Computed values

Q: What does r²SCAN give for a dilute Ge solute in ZrAl4C4 (P-3m1)?
A: The heat of solution of germanium on the carbon sublattice is 1.69 eV, the solution energy of Ge on the C site at saturation is 1.69 eV and the relaxation volume of Ge on the C site is 15.5 Å3.